First-principles data

rhombohedral SnAs2O7 in R-3, no. 148; HSE06; calculated minimum direct energy gap: 4.95 eV
monoclinic InSbO4 in P21/c, no. 14, (011) facet; band alignment in G0W0 (on r2SCAN's bands); G0W0 ionization potential: 9.42 eV; depth of the G0W0 conduction band minimum below the vacuum level at the most stable surface: 6.15 eV
Ca4Al6O13 in I-43m, ion: Cu, by: interstitial, directions: 1; r2SCAN (on a learned potential's structures, which DFT didn't relax again where its forces were small, with any size correction from that potential's own relaxations); diffusion barrier for interstitial Cu: 1.58 eV
cubic PaRu in Pm-3m, no. 221; PBE; net magnetic moment μ: 0.00 μB per atom
orthorhombic Ag2CrO4 in Fddd, no. 70; r2SCAN+rVV10; mass per unit volume: 5.87 g/cm3; formation energy ΔE_cp relative to the most competing phases: 16 meV atom⁻¹; cohesive energy: 4.25 eV per atom [expt.: Ag2CrO4 (Pnma): density = 5.625 g/cm³ (298 K)]
Si: the Si(001) surface with 1 B, 1 P and 1 H added, and 1 Si removed, structure 7e01d6; r2SCAN; energy difference ΔE with respect to the starting configuration: -0.32 eV
cubic Rh2BeSi in Fm-3m, no. 225; r2SCAN; V/N: 11.5 Å³ per atom
hexagonal BaAgBi in P63/mmc, no. 194, (10-12) facet; PBE; γ_surf: 0.47 J/m2